Calculated properties

We ran r2SCAN+U on monoclinic Fe2Li3O5 (space group Cc) and found that its theoretical density is 4.07 g cm⁻³ and its E_compound − E_competing phases is 16 meV atom⁻¹. When monoclinic Si3S4 (space group C2) is calculated with r2SCAN+rVV10, the theoretical density is 2.33 g cm⁻³, the E_compound − E_competing phases is 33 meV atom⁻¹ and the cohesive energy Ec is 4.43 eV atom⁻¹. We ran r2SCAN+rVV10 on pyrite-type ruthenium diselenide and found that its theoretical density is 8.16 g cm⁻³, its E_compound − E_competing phases is -204 meV atom⁻¹ and its cohesive energy Ec is 4.58 eV atom⁻¹. When RuSe2 (Pa-3) is measured, the density is 8.25 g/cm³ (pyrite) and the cohesive energy is 4.59 eV per atom (heats of formation). We ran r2SCAN+rVV10 on trigonal IrPt2O6 (space group P-31m) and found that its theoretical density is 10.96 g cm⁻³, its E_compound − E_competing phases is 160 meV atom⁻¹ and its cohesive energy Ec is 4.72 eV atom⁻¹. We ran DFT-r2SCAN on hexagonal ThC (thorium monocarbide) (space group P-62m) and found that its theoretical density is 10.92 g cm⁻³, its E_compound − E_competing phases is 338 meV atom⁻¹, its cohesive energy Ec is 6.85 eV atom⁻¹ and its DOS at the Fermi level is 0.48 per eV per atom. Measurements on ThC (Fm-3m) find a cohesive energy of 1435 kJ/mol (heats of formation). Measurements on ThC (cubic, Fm-3m) find a density of 10.67 g/cm³ (theoretical). When cubic Nb2Sr (space group Fd-3m) is calculated with DFT-r2SCAN, the theoretical density is 6.06 g cm⁻³, the E_compound − E_competing phases is 805 meV atom⁻¹, the cohesive energy Ec is 4.08 eV atom⁻¹ and the DOS at the Fermi level is 1.30 per eV per atom. When tetragonal ordered Mg0.5Cd0.5Sb (space group P42/mmc) is calculated with r2SCAN+rVV10, the theoretical density is 4.49 g cm⁻³, the E_compound − E_competing phases is 170 meV atom⁻¹, the cohesive energy Ec is 2.26 eV atom⁻¹ and the DOS at the Fermi level is 0.06 per eV per atom. When orthorhombic ZrAl2O5 (space group Cmcm) is calculated with DFT-r2SCAN, the theoretical density is 4.19 g cm⁻³, the E_compound − E_competing phases is 108 meV atom⁻¹ and the cohesive energy Ec is 6.75 eV atom⁻¹. When TaGa2Ge2 (space group Pnma) is calculated with DFT-r2SCAN, the theoretical density is 8.56 g cm⁻³, the E_compound − E_competing phases is 73 meV atom⁻¹, the cohesive energy Ec is 4.36 eV atom⁻¹ and the DOS at the Fermi level is 0.15 per eV per atom. When orthorhombic BaAl2O6Te (space group Pmn21) is calculated with DFT-r2SCAN, the theoretical density is 3.30 g cm⁻³, the E_compound − E_competing phases is 124 meV atom⁻¹ and the cohesive energy Ec is 5.44 eV atom⁻¹. When orthorhombic Fe5Si3 (space group Cmmm) is calculated with DFT-r2SCAN, the theoretical density is 7.24 g cm⁻³, the E_compound − E_competing phases is 38 meV atom⁻¹, the cohesive energy Ec is 4.87 eV atom⁻¹ and the DOS at the Fermi level is 0.24 per eV per atom. As measured, Fe5Si3 (hexagonal, P63/mcm) has a density of 6.55 g/cm³. We ran r2SCAN+rVV10 on In5Sb6 (space group P-3m1) and found that its theoretical density is 5.71 g cm⁻³, its E_compound − E_competing phases is 127 meV atom⁻¹, its cohesive energy Ec is 2.78 eV atom⁻¹ and its DOS at the Fermi level is 0.16 per eV per atom.